First-principles data

r²SCAN+D3(BJ) gives the neutral V_Hf defect in TaHfSSe3 in P3m1, #156 (periodic cell with 24 atoms) an avg. 1NN radial relaxation around the defect (+ outward, − inward) of -0.003 Å and a greatest distance moved by any host atom of 0.040 Å.
HSE predicts that a neutral O vacancy (site 2 of 2) in Mg2ScTaO6 in R3 (40-atom cell) has an avg. 1NN radial relaxation around the defect (+ outward, − inward) of -0.002 Å and a greatest distance moved by any host atom of 0.067 Å.
r²SCAN predicts that the neutral Zr_Nb defect in NbZrSb in I4/mmm, #139 (periodic cell with 30 atoms) has an avg. 1NN radial relaxation around the defect (+ outward, − inward) of 0.047 Å and a greatest distance moved by any host atom of 0.096 Å.
r²SCAN predicts that the neutral V_In defect (site 1 of 2) in In2ZnNiRh4 in P4/mmm, #123 (periodic cell with 32 atoms) has an avg. 1NN radial relaxation around the defect (+ outward, − inward) of -0.118 Å and a greatest distance moved by any host atom of 0.118 Å.
r²SCAN predicts that a neutral In-on-Ca antisite in Ca2Au3InAl4 in P-4m2 (30-atom cell) has an avg. 1NN radial relaxation around the defect (+ outward, − inward) of 0.007 Å and a greatest distance moved by any host atom of 0.078 Å.
r²SCAN predicts that the neutral V_La defect (14-fold site) in SnGa2La5 in I4/mcm, #140 (periodic cell with 32 atoms) has an avg. 1NN radial relaxation around the defect (+ outward, − inward) of -0.035 Å and a greatest distance moved by any host atom of 0.274 Å.
r²SCAN gives a neutral Cd-on-Zn antisite in Mg2CdZnTe4 in Cm (32-atom cell) an avg. 1NN radial relaxation around the defect (+ outward, − inward) of 0.153 Å and a greatest distance moved by any host atom of 0.155 Å.
r²SCAN gives the neutral V_Mg defect in ZnCd2MgSe4 in P-42m, #111 (periodic cell with 32 atoms) an avg. 1NN radial relaxation around the defect (+ outward, − inward) of -0.132 Å and a greatest distance moved by any host atom of 0.152 Å.
r²SCAN gives the neutral Cd_Te defect (site 4 of 4) in ordered Cd0.25Zn0.75Te in R3m, #160 (periodic cell with 32 atoms) an avg. 1NN radial relaxation around the defect (+ outward, − inward) of 0.036 Å and a greatest distance moved by any host atom of 0.154 Å.
r²SCAN gives the neutral Cu_Zr defect in GaCuZrGe in P4/nmm, #129 (periodic cell with 32 atoms) an avg. 1NN radial relaxation around the defect (+ outward, − inward) of -0.009 Å and a greatest distance moved by any host atom of 0.089 Å.
r²SCAN gives the neutral V_Sb defect (site 3 of 3) in Pd3CaSr2Sb4 in P-4m2, #115 (periodic cell with 30 atoms) an avg. 1NN radial relaxation around the defect (+ outward, − inward) of -0.006 Å and a greatest distance moved by any host atom of 0.472 Å.
r²SCAN predicts that the neutral Te_Cd defect (site 3 of 4) in ordered CdSe0.75Te0.25 in Pm, #6 (periodic cell with 32 atoms) has an avg. 1NN radial relaxation around the defect (+ outward, − inward) of 0.135 Å and a greatest distance moved by any host atom of 0.505 Å.